Simulation summary

α-Si3N4 (space group P31c, no. 159), Pt(i) center
functional: r2SCAN with HSE06 band edges
remark: a lower state may be missing; spin-orbit coupling matters here, and is left out; less sure for a partly filled d or f shell; a charge may not be stable; an unsure finite-size correction; the carriers may be the host's own; the host's gap may be too narrow
(2−/4−) CTL above the VBM: 6.02 eV
(2−/4−) CTL below the CBM: 0.11 eV

Ni2SnP (space group Pnma, no. 62), crystal structure from r²SCAN, cell edges b, c, a in order of increasing length
functional: r²SCAN
ballistic conductance per unit area across the (111) plane: 0.573 ×10¹⁵ S/m²

hydroxylated α-cristobalite SiO2(101) with 4.9 OH/nm² as single silanols, ordered monolayer of the aminosilane C10H12F5NSi (O-H* + R-SiMe2(NMe2) → O-SiMe2R* + HNMe2, R = pentafluorophenyl), coverage 2.45 molecules nm⁻², 2 per surface cell
functional: BEEF-vdW on rev-vdW-DF2 geometries
remark: this kind of calculation missed its lab check; such changes were mostly too negative
coating-induced vacuum level shift without band bending: 0.22 eV

single gas-phase pair of neutral Na and Rh atoms, different orbitals for different spins, lowest state found
functional: scalar-relativistic r2SCAN
N↑ − N↓ at 2.4 Å separation: 2

bixbyite-structure In2O3(111) surface hydroxylated with 3.4 bridge-bonded OH per nm², reaction O-H* + In(NMe2)3 → O-In(NMe2)2* + HNMe2 (first ligand exchange), in-plane supercell area 1.78 nm²
functional: RPBE//r2SCAN+rVV10
remark: not checked against measurements; the path is probably at a poor site
net reaction energy including product desorption, from separated reactants to separated products: -0.48 eV
product-complex energy relative to the separated reactants (products adsorbed, not yet desorbed): -0.77 eV
desorption energy of the volatile product: 0.29 eV

amorphous HfO2 with 6.7 OH per nm², reaction O-H* + Ta(NMe2)5 → O-Ta(NMe2)4* + HNMe2 (Ta(NMe2)5 = pentakis(dimethylamido)tantalum), 1.19 nm² cell, gas at 10 Pa
functional: transition-state theory on optB88-vdW//r2SCAN+rVV10
remark: not checked against measurements; a lower, reacted state exists; an upper limit; one patch of a glass that a learned potential made
Arrhenius activation energy for product desorption into the gas phase at 250 °C: 0.65 eV
common logarithm of k_des in s⁻¹ for the volatile product at 250 °C: 12.3

the gas-phase dissociative ionization e⁻ + Cu(acac)(NH3) → Cu(acac)⁺ + NH3 + 2 e⁻, acac: acetylacetonato
functional: r2SCAN-D4//ωB97X-D3(BJ)
remark: not checked against measurements; the double hybrid and the other functionals disagree
thermochemical threshold at 0 K: 8.57 eV

F-43m 3C-SiC with B impurities filling 3.12% of the Si sites (N_B = 1.5×10²¹ cm⁻³), periodically doped with neutral impurities, r2SCAN cell parameters from before doping, excluding SOC
functional: r²SCAN
remark: not checked against measurements
free-hole-to-acceptor ratio p/NA: 1

amorphous InGaZnO4 cooled from the melt at 270 K/ps, In atom (bonded to 5 O at 2.05 to 2.39 Å), pristine, quenched model 5
functional: LAK on r2SCAN geometries
remark: such values missed their lab check, which had only other elements; a learned potential made the glass
¹¹⁵In C_Q: 347 MHz

the gas-phase dissociative ionization e⁻ + PH2(vinyl) → PH2⁺ + C2H3 + 2 e⁻
functional: PBE0-D3(BJ)//ωB97X-D3(BJ)
remark: not checked against measurements
thermochemical threshold at 0 K: 13.36 eV

reaction AlH2(iPr-amd)* → AlH(iPr-amd)* + H* on Al/Co-terminated CoAl(110), iPr-amd: N,N'-diisopropylacetamidinate
functional: rev-vdW-DF2
remark: this method puts whole depositions too far uphill
reaction energy at infinite separation of the adsorbed species: -0.07 eV

gaseous TaF, name: tantalum monofluoride
functional: binary-encounter-Bethe (BEB) theory on Hartree-Fock orbitals with an ωB97M-V threshold
remark: not checked against measurements; its ionization threshold is unsure; Hartree-Fock's electronic state may differ from DFT's
total electron-impact ionization cross section at 8 eV: 0.0435 Å²
total electron-impact ionization cross section at 10 eV: 0.663 Å²
total electron-impact ionization cross section at 12 eV: 1.53 Å²
total electron-impact ionization cross section at 15 eV: 2.57 Å²
total electron-impact ionization cross section at 20 eV: 3.80 Å²
total electron-impact ionization cross section at 30 eV: 5.30 Å²

a-In–Ga–Zn–O with cation ratio In:Ga:Zn = 4:1:1, In atom (bonded to 6 O; to 5 O without the defect; 2.34 Å from the defect) at interstitial H (charge -1; as a hydroxyl; nearest metals In at 2.3 Å, Zn at 2.4 Å, In at 2.5 Å, Zn at 2.5 Å and In at 2.7 Å)
functional: HSE06 on r2SCAN geometries
remark: such values missed their lab check, which had only other elements; a learned potential made the glass; it may ionize in a larger cell; metals trap two of the electrons, and in HSE06 such forms are almost never as stable as charge +1; the sign means little, as η is near 1
¹¹⁵In C_Q: -257 MHz

entrance-channel complex of the gas-phase RhCl(PF3)2 + HCOOH → Rh(HCOO)(PF3)2 + HCl protolysis, total electron spin 0
functional: ωB97X-D3(BJ)
entropy relative to the separated reactants at 298 K and 1 bar: -180.0 J/(mol K)
Hirshfeld charge of the first reactant fragment: -0.08 e

gaseous Co(SiH3)(CO)3, name: tricarbonyl(silyl)cobalt
functional: B2GP-PLYP-D3(BJ)//ωB97X-D3(BJ)
ΔE_elec(triplet − singlet): 2.28 eV

reaction TiCl4(g) + 9/2 SiH3Cl(g) → TiSi(s) + 3/2 SiHCl3(g) + 2 SiCl2(g) + 6 H2(g)
functional: ωB97M-V with measured sublimation enthalpies and rev-vdW-DF2's formation energy of the solid
remark: this method missed its lab check
ΔH(298 K) of reaction: 1.42 eV

amorphous Ga2O3, mean spectrum of 8 random O atoms, quenched, defect-free, sample ID 1, 1 eV broadening applied, energy calibrant: measured ZnO peak
functional: r2SCAN with half a core hole
remark: such values missed their lab check; a learned potential made the glass
E_onset (O K-edge, σ = 0.25 Mb): 533.08 eV
centre of gravity of the oxygen K-edge X-ray absorption spectrum over 528–548 eV: 539.54 eV
position of the 1st of 2 absorption peaks at the O K edge: 535.3 eV
position of the 2nd of 2 oxygen K-edge absorption peaks: 538.5 eV

GaP, silicon hopping between interstitial positions, path: the lowest for long-range travel, charge +2
functional: GGA-PBEsol
remark: a rival form or path lies close; not checked against measurements
lowest principal value of the elastic dipole difference, saddle point minus orientation-averaged ground state (positive = expansive): -9.6 eV
intermediate principal component of the activation elastic dipole, saddle point minus orientation-averaged ground state (positive if it expands the crystal): -4.0 eV
largest principal value of the saddle-point elastic dipole tensor relative to the orientationally averaged ground-state dipole tensor (positive for lattice expansion): 12.1 eV

pristine Cu(111), reaction [C6H4N3]* + Ru(tmm)(CO)3 → [C6H4N3]Ru(tmm)(CO)2* + CO (Ru(tmm)(CO)3 = tricarbonyl(trimethylenemethane)ruthenium) at a full inhibitor layer of benzotriazole (bound by benzotriazole → C6H4N3* + ½ H2; 4.7 per nm²), less one molecule per cell,, in-plane cell area 1.48 nm², pressure of the gas 10 Pa
functional: transition-state theory on optB88-vdW//r2SCAN+rVV10
remark: not checked against measurements; with estimated vibrations
activation energy of the reaction from the adsorbed state, from the local Arrhenius slope at 250 °C: 2.28 eV
log10 of the surface reaction rate constant relative to the adsorbed state, k in s⁻¹, T = 250 °C: -9.0
lg(k_rev/s⁻¹), T = 250 °C: 3.1
Arrhenius activation energy for product desorption into the gas phase at 250 °C: 0.71 eV
common logarithm of k_des in s⁻¹ for the volatile product at 250 °C: 7.2
log10 of the reactive sticking coefficient at 250 °C: -20.5

free-standing (010) slab of polar orthorhombic (Pca21) ZrO2 with 2 cation layers, polar axis along c, in-plane lattice parameters relaxed, areas refer to the as-cut cell, clean surfaces
functional: r2SCAN+rVV10
remark: not checked against measurements
parent-crystal ΔE vs. bulk monoclinic (P21/c): 34.8 meV per cation

atomic Cl adlayer on Co(0001), slab cell with a surface area of 0.85 nm²
functional: rev-vdW-DF2
work function at an adsorbate density of 1.2 nm⁻²: 5.17 eV
mean net charge per adsorbate from Bader analysis, coverage 1.2 per nm²: -0.50 e
work function at an adsorbate density of 2.4 nm⁻²: 5.16 eV
mean net charge per adsorbate from Bader analysis, coverage 2.4 per nm²: -0.50 e
work function at an adsorbate density of 4.7 nm⁻²: 5.20 eV
mean net charge per adsorbate from Bader analysis, coverage 4.7 per nm²: -0.49 e

Al(CH3)3 + N2H4 → Al(NH2NH)(CH3)2 + CH4 (gas-phase protonolysis)
functional: r2SCAN-D4//ωB97X-D3(BJ)
molar reaction enthalpy ΔrH at T = 298 K: -109.2 kJ mol⁻¹

3-layer WS2 slab with the stacking sequence AbA-CaC-AbA, sites labeled bottom to top, uppercase for anions and lowercase for cations
functional: HSE06 on r2SCAN+rVV10 geometries
remark: not checked against measurements
average electrostatic potential at the atoms of layer 2 relative to those of layer 1 (layers numbered from the bottom): 53.7 mV
average electrostatic potential at the atoms of layer 3 relative to those of layer 2 (layers numbered from the bottom): -53.7 mV

reaction HfF3(OH)(g) + e⁻ → HfF2(OH)⁺(g) + F(g) + 2e⁻
functional: PBE0-D3(BJ)//ωB97X-D3(BJ)
remark: not checked against measurements
thermochemical threshold at 0 K: 14.22 eV

amorphous In-Ga oxide (In:Ga = 2:1), Ga atom (bonded to 4 O; 3.80 Å from the defect) at an O vacancy holding two H (charge 0; as two H on metals; the missing O was bonded to 3 In and 1 Ga; nearest metals Ga at 1.9 Å, In at 2.2 Å, In at 2.3 Å, In at 2.5 Å and In at 3.4 Å)
functional: r²SCAN
remark: not checked against measurements; a learned potential made the glass; with the core hole its sign may differ
Ga 1s binding energy shift in the initial-state approximation, relative to the Ga mean in the pristine film: 0.33 eV
Ga 1s binding energy shift in the initial-state approximation, relative to the same atom without the defect: 0.01 eV

Rh (space group Fm-3m, no. 225), Li_Rh at the ISF on the (111) plane
functional: r²SCAN
remark: not checked against measurements
ΔE_seg (site adjacent to the fault plane, nearest position, negative = segregation favored): -0.235 eV

180° domain wall on the (10-10) plane in wurtzite SiC, zigzag domain wall with the IDB* atomic structure
functional: r2SCAN+rVV10
remark: not checked against measurements; small changes of the gap are unreliable
theoretical electronic band gap (of a single domain, on the supercell's k-mesh): 2.7 eV
theoretical electronic band gap (with the walls, on the supercell's k-mesh): 2.7 eV
valence band edge relative to the single-domain value: 0.01 eV
conduction band offset relative to a single domain: 0.05 eV

wurtzite GaN with 33.3% Gd on the cation sublattice, (0001) film, +2% biaxial strain, one Ga32Gd16N48 SQS, single-domain
functional: r²SCAN
remark: not checked against measurements
stiffness coefficient C11: 211 GPa
stiffness coefficient C12: 107 GPa
stiffness coefficient C13: 103 GPa
stiffness coefficient C33: 208 GPa
stiffness coefficient C44: 67 GPa

gaseous [CuCl]2, name: copper monochloride dimer
functional: binary-encounter-Bethe (BEB) theory on Hartree-Fock orbitals with an ωB97M-V threshold
remark: not checked against measurements; Hartree-Fock's electronic state may differ from DFT's
total electron-impact ionization cross section at the peak: 11.3 Å²
electron energy at the peak of the ionisation cross section: 104 eV

Nb (space group Im-3m, no. 229), P replacing Nb at the coherent twin interface with (112) twin plane, after shear displacement parallel to the boundary plane, starting from the ideal structure
functional: PBEsol on r2SCAN geometries
remark: not checked against measurements; the reference site may not be converged
ΔE_seg (site adjacent to the fault plane, nearest position, negative = segregation favored): -0.198 eV
E_seg at the most stable site near the fault, negative for binding: -0.218 eV

amorphous Ta2O5 with a surface OH concentration of 4.7 per nm², reaction O-Hf(NEtMe)3* + H2O → O-Hf(NEtMe)2(OH)* + HNEtMe (co-reactant's ligand exchange; following O-H* + Hf(NEtMe)4 → O-Hf(NEtMe)3* + HNEtMe; the grafted Hf is bonded to one O and one OH of the surface), in-plane supercell area 1.27 nm²
functional: rev-vdW-DF2//r2SCAN+rVV10
remark: r2SCAN+rVV10 missed its lab check on barriers; a barrierless path may exist; a higher saddle may lie on the way; one patch of a glass that a learned potential made
surface reaction barrier from the adsorbed reactant, E_act: 0.76 eV
ΔETS with reactants at infinite separation as reference: -0.06 eV
backward barrier from the adsorbed products: 0.92 eV
maximum uphill energy along the full pathway through desorption, from any state to any later one: 0.84 eV

V on Pt(100) in pseudomorphic registry
functional: r2SCAN+rVV10
biaxial misfit strain relative to the film's own bcc (100) plane (tensile positive): -6.7 %